First-principles data

TmLi2In [#225]; PBEsol; formation energy from the elements -0.28 eV atom⁻¹
Pb2SnHgTe4 [#123], (110) biaxial strain, ε = +1.5%; PBEsol; out-of-plane strain ε⊥ for the (110) orientation -0.389 %
Nb4CN2 [#139], (001) biaxial strain, ε = -1.5%; r2SCAN; atomic volume 11.9 Å³ per atom
LuBa2Cu3O6 [#123], (001) biaxial strain, ε = -2.4%; PBEsol; strain energy per atom 16.09 meV atom⁻¹; average in-plane normal stress (+ tensile, − compressive) -7.913 GPa